DFT results

wurtzite-phase ZnO in which selenium occupies 8.33% of the anion positions, zero stress, Zn48O44Se4 supercell, homogeneous polarization switching via the layered hexagonal phase
functional: LDA
remark: not checked against measurements
activation barrier for ferroelectric switching: 183.8 meV per formula unit
energy offset of the reversed-polarization state from the starting state, without dopant migration: 0.0 meV per formula unit
Ps along c (ΔP/2): 84.2 μC cm⁻²

HCOO(ads) on Rh(111) with an initial acetylacetonate coverage of 1.3 per nm², 1.57 nm² cell, acac: acetylacetonate
functional: optB88-vdW//rev-vdW-DF2
remark: the same calculation in rev-vdW-DF2 missed its lab check on clean surfaces
E_f [H2O(g)/CH4(g)/H2(g) reference]: 0.83 eV

aqueous equilibrium [Hg(SO4)(H2O)5] + SO4²⁻ ⇌ [Hg(SO4)2(H2O)4]²⁻ + H2O, ligand, in any protonation state: sulfate
functional: r2SCAN-D4/SMD//B3LYP-D4 with 12 explicit outer waters
remark: the same calculation in ωB97M-V/SMD missed its lab check; the method's mean absolute error on like measurements is 2.9 log units
log stability constant (log₁₀ K) at 25 °C: -0.3

amorphous SiO2 surface carrying 4.1 × 10¹⁴ OH/cm², band of the umbrella of CH3 bonded to O (3 modes per cell) at the reacting site after the step O-H* + Si(nPr)(OMe)3 → O-Si(OMe)3* + C3H8, computational cell 1.5 nm² in area
functional: PBEsol
remark: such values missed their lab check in r2SCAN+rVV10; one small patch, and a learned potential made the glass; the product may have lower forms
intensity-weighted harmonic frequency ΣI_iω_i/ΣI_i: 1410 cm^-1

amorphous In-Ga-Zn oxide (In:Ga:Zn = 1:3:6), In atom (with a share of the trapped electrons; neighbours O at 2.14, 2.18 and 2.23 Å; nearest metal Ga at 2.65 Å; 2.83 Å from the defect) at interstitial H (charge -1; as a hydroxyl; nearest metals Zn at 2.6 Å, Zn at 2.6 Å, Zn at 2.6 Å, Ga at 2.7 Å and Zn at 2.7 Å)
functional: HSE06 ΔSCF on r2SCAN geometries
remark: not checked against measurements; a learned potential made the glass; metals trap two of the electrons, and in HSE06 such forms are almost never as stable as charge +1; includes a lasting rearrangement of the glass; without the cell's charged background, about 0.2 eV higher per unit of positive charge
In 3d core-level binding energy shift relative to the In average in the defect-free film: -0.21 eV

MoSi2 [#139], free-standing (101) slab, 1.19 nm thick,, 12 atomic layers thick, terminated on each side by Si 0.99 Å above the next Mo plane before relaxation, ordered top-side N adsorption at 7.4×10¹⁴ atoms/cm², [010] transport at 300 K, resolved by projection onto atom-centered spheres
functional: r2SCAN
remark: partly reconstructed from the ideal cut
fraction of the ballistic conductance carried by the adsorbed N atoms: 3.5 %
relative contribution of atomic layer 1 from the top (silicon) to the ballistic conductance: 0.9 %
relative contribution of atomic layer 2 from the top (molybdenum) to the ballistic conductance: 26.7 %
relative contribution of atomic layer 3 from the top (silicon) to the ballistic conductance: 1.2 %
relative contribution of atomic layer 4 from the top (silicon) to the ballistic conductance: 1.0 %
relative contribution of atomic layer 5 from the top (molybdenum) to the ballistic conductance: 9.6 %

otherwise H-covered Si(110), band of the Ge-H stretch of GeH3 bonded to Si (4 modes per cell) at the reacting site after the step Ge2H6(g) → GeH3* + GeH3* (at two top atoms that face each other across a trough (bare Si and bare Si)), 1.3 nm² cell
functional: PBEsol
remark: not checked against measurements; the product may have lower forms
IR band intensity per simulation cell (electric field along the surface normal): 49 km/mol

amorphous indium zinc oxide with an atomic In:Zn ratio of 1:2, Zn atom (bonded to 3 O; to 4 O without the defect; 3.21 Å from the defect) at interstitial H (charge -1; as a hydroxyl; nearest metals Zn at 2.4 Å, Zn at 2.5 Å, In at 2.9 Å, Zn at 3.0 Å and In at 3.1 Å)
functional: r2SCAN
remark: such values missed their lab check; a learned potential made the glass; it may ionize in a larger cell; metals trap two of the electrons, and in HSE06 such forms are almost never as stable as charge +1; includes a lasting rearrangement of the glass
⁶⁷Zn quadrupole coupling constant (C_Q): 49.2 MHz
quadrupolar asymmetry parameter ηQ: 0.45

rutile SnO2, Sn-site Cu, spin magnetic moments of 3 and 2 μB in charge states 0 and -1, respectively
functional: r2SCAN
remark: the spin is unsure; this method missed its lab check
charge-state transition level (−/0) referenced to the VBM: 0.19 eV
charge-state transition level (−/0) under the CBM: 1.58 eV

cubic Y2O3 [Ia-3], interstitial H next to interstitial H, charge -1, spin 1/2, about C3 symmetry, nucleus: Y with 6 O at 2.27 to 2.31 Å, 4.36 Å from the atom with the most spin, mean of 3 alike
functional: HSE06
remark: this charge is never the stable one; the isotropic part lacks core polarization
⁸⁹Y Fermi contact coupling a_iso: -2.85 MHz
Y-89 axial HFCC b (A∥ = a_iso + 2b): -0.44 MHz

InGaZnO4:Sc (R3m) at a doping concentration of 7.7×10²⁰ cm⁻³ (6.25% of Zn replaced), non-SOC calculation, crystal with distinct Ga and Zn layers, ordered array of charge-neutral dopants, undoped lattice constants from r2SCAN
functional: r2SCAN
remark: the same calculation in HSE06 missed its lab check
calculated Δ(EC − EV) of the pristine host with the same density n of jellium-compensated electrons: -0.001 eV
increase in the optical gap ΔEg,opt (undoped host, equal electron density in jellium): 1.007 eV
electron optical effective mass (undoped host, same electron concentration, jellium background): 0.390 m0
unscreened plasma frequency of the undoped host with the same number of electrons in a jellium background: 1.65 eV

the reaction N2H4* + F* → NH2NH* + HF* on Ir(211) precovered with 12.8 F per nm², 1.09 nm² cell
functional: r2SCAN+rVV10//rev-vdW-DF2
remark: the same calculation in rev-vdW-DF2 missed its lab check on clean surfaces' barriers; the layer rearranges into a higher form than its reference, and a lower one may exist; it binds differently on the clean surface
transition-state energy relative to that on the clean surface, both referenced to the gas phase: 0.32 eV